HSE06 hybrid DFT predicts that Li on Zn's site next to Li on Zn's site in InGaZnO4 (P2/m) (Ga and Zn ordered in rows, charge -1, spin 1/2, about Cs symmetry, nucleus: Ga with 5 O at 1.88 to 2.12 Å, 1.89 Å from the atom with the most spin) (remark: the isotropic part lacks core polarization) has a ⁶⁹Ga A-tensor eigenvalue of least magnitude of -102 MHz, a ⁶⁹Ga principal hyperfine coupling constant (second largest in magnitude) of -102 MHz and a ⁶⁹Ga A-tensor eigenvalue of largest magnitude of -105 MHz.

PBEsol on HSE06 geometries predicts that a nearest-neighbor V_Zn–Ag_Zn pair in zincite (zinc monoxide) (charge 0, spin 1/2, about Cs symmetry, nucleus: Zn with 4 O at 1.94 to 2.01 Å, 2.01 Å from the atom with the most spin) (remark: not a gapped ground state in this method) has an eQV_zz/h (⁶⁷Zn) of 12.8 MHz and an integrated spin magnetization in the atom's Voronoi volume of 0.011 electrons.

rev-vdW-DF2 gives the elementary step cyclo[CCH₂CH₂CHCHCH₂CH₂CH]* → cyclo[CCCH₂CH₂CHCHCH₂CH₂]* + H* on the Ir(100) surface (remark: this method missed its lab check) an activation barrier relative to the adsorbed reactant of 0.12 eV.

harmonic transition-state theory on rev-vdW-DF2 gives the reaction MoH2Cp2* → MoH2(Cp)* + (Cp)* on Si-terminated Mo5Si3(110) (remark: this method missed its lab check on barriers; the saddle has no imaginary mode on a rigid slab; DFT didn't follow the whole path) a log10 k_fwd (s⁻¹) at 200 °C of 10.8, a log10 k_fwd (s⁻¹) at 300 °C of 11.2, a log10 k_fwd (s⁻¹) at 400 °C of 11.6, a log10 of the site-normalized backward rate constant in s⁻¹ at unit coverages, 300 °C of -2.1 and a log10 of the reactive sticking probability at 300 °C of 0.0.

HSE06 + one-dimensional multiphonon theory gives Sc_Hf in hafnon (hafnium(IV) silicate) (net spin 2 μB at charge +1 and 1 μB at charge 0) (remark: the same atoms are lower as another defect; a real capture probably passes through an excited state; from an extrapolated curve; such values missed their lab check badly, and real capture can be far faster) a direct multiphonon hole capture cross-section at room temperature, charge state 0 of 1.3e-16 cm², a direct multiphonon hole capture cross-section at 150 K, charge state 0 of 6.8e-18 cm², a direct multiphonon hole capture cross-section at 450 K, charge state 0 of 5.3e-16 cm², a Cp (300 K, direct multiphonon capture, defect charge q = 0 before capture) of 7.8e-10 cm³/s and a local Arrhenius activation energy of the cross-section for capturing a hole at charge 0, near 300 K of 0.10 eV.

r2SCAN meta-GGA gives a nearest-neighbor Si_Ge–Ga_Ge pair in diamond-cubic germanium (at the measured lattice, charge -1, C3v symmetry, local vibrational mode: the highest of 2, mainly a stretch of Ga-Si) a fractional contribution of the defect's silicon atom to the kinetic energy of the mode of 0.80, a kinetic energy fraction of the mode localized on a Ga neighbor at 2.39 Å from the defect Si of 0.14 and an angle of the mode eigenvector to a ⟨111⟩ axis at the defect's silicon atom of 2 deg.

r2SCAN meta-GGA gives H interstitial near the nitrided SiO₂/4H-SiC interface on the polar faces (0.2 Å into the amorphous SiO2 from interface 2, the C face, (000-1), of 4H-SiC against nitrided SiO2, bonded to 1 N at charge +1, bonded to 1 C at charge -1, Fermi level at the VBM of 4H-SiC, against H2 molecules) (remark: one site in one model; not checked against measurements) a ΔEf, charge state +1 of -1.16 eV.

r²SCAN+rVV10 gives polar orthorhombic ZrO₂ (space group 29) with cation-site Sc at 12.5% and compensating O vacancies on 3.12% of the O sublattice ((001) film at +2% biaxial strain, one quasi-random Zr28Sc4O62 cell, single domain, axis 1 the long one and 3 along the polarization as counted from fluorite) (remark: not checked against measurements; the polar phase is strongly distorted) an elastic tensor component C44 of 66 GPa, an elastic tensor component C55 of 40 GPa and an elastic tensor component C66 of 71 GPa.

r2SCAN meta-GGA predicts that an O atom (bonded to 2 In, 1 Ga and 1 Zn; 2.86 Å from the defect) at interstitial H (charge +1; as a hydroxyl; nearest metals Zn at 2.5 Å, In at 2.6 Å, Zn at 2.7 Å, Ga at 2.9 Å and Zn at 2.9 Å) in amorphous In-Ga-Zn-O (In:Ga:Zn = 2:1:1) (remark: not checked against measurements; a learned potential made the glass; includes a lasting rearrangement of the glass; without the cell's charged background, about 0.2 eV higher per unit of positive charge; with the core hole its sign may differ) has an O 1s XPS binding energy shift (initial-state approximation) referenced to the mean of all O sites in the defect-free film of 0.31 eV and an initial-state chemical shift of the O 1s XPS binding energy from the same atom's defect-free value of 0.39 eV.

r²SCAN+rVV10 predicts that initially bare diamond(100), with symmetric dimers (2×1), after adsorbing 15.8 HF per nm² (1.01 nm² cell) (remark: r2SCAN+rVV10's magnetism here may be an artefact) has a q_H from Bader charge analysis, averaged over added H with 1 F in the first coordination shell of 0.76 e and a mean H-F bond length for added H bonded to 1 F of 0.958 Å.

r2SCAN meta-GGA predicts that yttrium diffusing by the vacancy mechanism in cubic TiN (titanium(III) nitride) (#225) (on Ti's site, paired with a vacancy of Ti) has a Bader charge of Y in the lowest-energy configuration of 1.85 e, an Y magnetic moment in the lowest-energy configuration of 0 μ_B, a ground-state relaxation volume of 6.8 Å³ and a shortest Y-N distance in the lowest-energy state of 2.21 Å.

DFT-LDA gives zinc blende AlN with Ga on 4.17% of the cation sites and Gd on 4.17% of the cation sites (stress-free, one quasi-random Al44Ga2Gd2N48 cell) (remark: not checked against measurements) a cell parameter a of 4.384 Å.

HISS gives V_P near the interface of pseudomorphic In₀.₅Ga₀.₅P on GaAs(001) (6.3 Å into the In0.5Ga0.5P from interface 1, at a site bonded to 2 Ga + 2 In) (remark: one site in one model; a metastable level in HSE06; the same calculation in HSE06 missed its lab check) a +1/0 trap level above the GaAs valence band edge of 1.06 eV, a 0/-1 trap level above the GaAs valence band edge of 1.18 eV and a -1/-2 trap level above the GaAs valence band edge of 1.52 eV.

LAK + Landauer transport gives Ni at the Σ17 (530)[001] symmetric tilt grain boundary in bcc Mo (substituting for Mo, 3.46 solute atoms per nm²) (remark: the same calculation in r2SCAN missed its lab check on pure metals' clean boundaries; may not be converged) an additional specific resistance due to the solute of -0.107 fΩ m², a specific resistance of 0.830 fΩ m², a ⟨R⟩, average electron reflection probability of 49.0 % and a Landauer conductance per unit area of 0.5901 ×10¹⁵ S/m².

r²SCAN+rVV10 gives polar orthorhombic HfO₂ (space group 29) with cation-site Gd at 6.25% and compensating O vacancies on 1.56% of the O sublattice ((111) film at -1% biaxial strain, one quasi-random Hf30Gd2O63 cell, uniform polarization reversal with the polar and spacer layers swapping roles) (remark: not checked against measurements) a polarization switching barrier of 67.2 meV per formula unit, an E_reversed − E_initial (dopants fixed in place) of 19.0 meV per formula unit, a spontaneous polarisation along c, taken as half the switched charge of 51.6 μC/cm2 and an out-of-plane spontaneous polarization of 30.4 μC/cm2.

optB88-vdW//rev-vdW-DF2 gives SiHI₂ on the Si-terminated PtSi(011) surface (axes b < a < c) with a precoverage of 5.1 F per nm² (1.58 nm² cell) (remark: the same calculation in rev-vdW-DF2 missed its lab check on clean surfaces) an E_form (ref. HI(g), SiH₄(g), H₂(g)) of -2.02 eV and a shift in adsorption energy vs. the clean surface (positive if weaker) of 0.70 eV.